Computed values

## Rb2Ra2S2O (#8)
r2SCAN+D4 results
E_mix (ref. Rb2Ra2O3 and Rb2Ra2S3, both C2/m): 29.16 meV atom⁻¹